Computed values

the reaction Mo(PF)F* → Mo(PF)* + F* on Mo(110)
functional: harmonic transition-state theory on optB88-vdW//rev-vdW-DF2
remark: the same calculation in rev-vdW-DF2 missed its lab check on barriers
200 °C forward rate constant, log10(k/s⁻¹): 6.7
300 °C forward rate constant, log10(k/s⁻¹): 7.7
400 °C forward rate constant, log10(k/s⁻¹): 8.5
log10 of the backward rate constant in site⁻¹ s⁻¹ at 300 °C and unit coverages: 10.2

elementary step SiHBr* → SiBr* + H* on the Si-terminated (210) surface of TiSi (cell with b < c < a)
functional: harmonic transition-state theory on optB88-vdW//rev-vdW-DF2
remark: the same calculation in rev-vdW-DF2 missed its lab check on barriers
200 °C forward rate constant, log10(k/s⁻¹): 8.9
300 °C forward rate constant, log10(k/s⁻¹): 9.7
400 °C forward rate constant, log10(k/s⁻¹): 10.3
log10 of the backward rate constant in site⁻¹ s⁻¹ at 300 °C and unit coverages: 11.3

*CH2NH → *CH2N + *H on NiSi2(111) (Si-terminated)
functional: harmonic transition-state theory on r²SCAN+rVV10//rev-vdW-DF2
remark: the same calculation in rev-vdW-DF2 missed its lab check on barriers
200 °C forward rate constant, log10(k/s⁻¹): 2.7
300 °C forward rate constant, log10(k/s⁻¹): 4.5
400 °C forward rate constant, log10(k/s⁻¹): 5.7
log10 of the backward rate constant in site⁻¹ s⁻¹ at 300 °C and unit coverages: 4.3
log10 γ at 300 °C, γ = reaction probability per gas-surface collision: -0.2

reaction AlH(Cp)* → AlH* + (Cp)* on Al-terminated Al3Ta(110)
functional: harmonic transition-state theory on optB88-vdW//rev-vdW-DF2
remark: the same calculation in rev-vdW-DF2 missed its lab check on barriers; the saddle has no imaginary mode on a rigid slab
200 °C forward rate constant, log10(k/s⁻¹): 5.4
300 °C forward rate constant, log10(k/s⁻¹): 6.7
400 °C forward rate constant, log10(k/s⁻¹): 7.7
log10 of the backward rate constant in site⁻¹ s⁻¹ at 300 °C and unit coverages: 10.8